Calculated properties

Q: What does optB86b-vdW on r2SCAN geometries give for Si on the Ta site in Ta2C (P-3m1) (remark: not checked against measurements)?
A: The solution energy of Si relative to bulk Si and bulk Ta is 2.90 eV.

Task: estimate the r²SCAN result for an O atom (bonded to 4 In; 3.06 Å from the defect) at an O vacancy (charge 0; the missing O was bonded to 1 In and 2 Ga; nearest metals Ga at 1.6 Å, In at 1.6 Å, Ga at 2.7 Å, Ga at 3.0 Å and In at 3.2 Å) in a-In-Ga-O (cation ratio In:Ga = 1:1) (remark: not checked against measurements; a learned potential made the glass; with the core hole its sign may differ).
Answer: O 1s XPS binding energy shift (initial-state approximation) referenced to the mean of all O sites in the defect-free film -0.56 eV and initial-state chemical shift of the O 1s XPS binding energy from the same atom's defect-free value -0.34 eV